Calculations on Mg6SO3Se2 (space group P1) with PET-MAD-S 1.6 (machine-learned potential) yield a volume of 17 Å^3/atom.
With hybrid DFT (HSE06), we obtain for FePdAl2 (space group P4/mmm) (remark: without LO-TO splitting) a top zone-centre optical mode of 453 cm-1.
Calculations on BaPbLu4O8 (space group Amm2) with DFT (r2SCAN) yield an electron effective mass m* of 0.71 m₀.
With PET-MAD-S 1.6 (machine-learned potential), we obtain for cubic antiperovskite Ca3AuN (uniaxially strained by +1.2% along [001]) (remark: without LO-TO splitting) a top zone-centre optical mode of 349 cm-1.
Calculations on Hf2Nb2Al3 (space group P6/mmm) (lattice parameters set to Hf2Zr2Al3 values) with DFT (r2SCAN) yield a calculated band-gap energy of 0.0 eV.
Calculations on YNi4In (space group F-43m) with DFT (PBEsol) yield a near-Fermi-level density of states (DOS, window half-width ≈ 0.2 eV) of 0.695 states/eV per atom, a G_Hill of 61.16 GPa, a VRH-averaged elastic modulus E of 161.8 GPa, a single-crystal elastic constant C11 of 215.9 GPa, a single-crystal elastic constant C12 of 120.0 GPa and a single-crystal elastic constant C44 of 71.94 GPa.
With PET-OMat-S (machine-learned potential), we obtain for LiIrBi2O6 (space group R3) a softest optical mode frequency at q = 0 (negative if unstable) of 91.55 cm-1.
With r2SCAN+D3(BJ), we obtain for AsSeCl (space group P3m1) (remark: without LO-TO splitting) a top zone-centre optical mode of 283 cm-1.
With DFT (r2SCAN), we obtain for Na3ScO3 (space group Pm-3m) (remark: doubtful) an orientationally averaged effective hole mass (harmonic average) of 0.785 m₀.
Calculations on La2NiGaC (space group P4/mmm) with HISS yield a calculated band-gap energy of 0.0 eV.
Calculations on B3N2P (space group Imm2) (-1% isotropic strain within the (100) plane) with HSE12s yield a calculated band-gap energy of 1.7 eV.
With AM05, we obtain for BaSbAs (space group P3m1) a volume of 32 Å^3/atom.